| formula | symmetry | case | method | strain energy [meV/atom] | mean in-plane stress (negative in compression) [GPa] |
|---|---|---|---|---|---|
| ordered W0.5Mo0.5Se1.75Te0.25 | #8 | (100) in-plane biaxial strain of +1.5% | r²SCAN+rVV10 | 6.321 | 3.112 |
| chalcopyrite AgGaSe2 | - | (001) in-plane biaxial strain of -2.4% | PBEsol | 5.223 | -1.460 |